DFT results

With r²SCAN, we obtain for BeLi$_{2}$SiTe$_{4}$ in #7 a ΔE$_{f}$ of -0.60 eV per atom. With r2SCAN+rVV10, we obtain for I$_{2}$Sr$_{5}$Tl$_{4}$ in #139 a ΔE$_{f}$ of -0.87 eV per atom.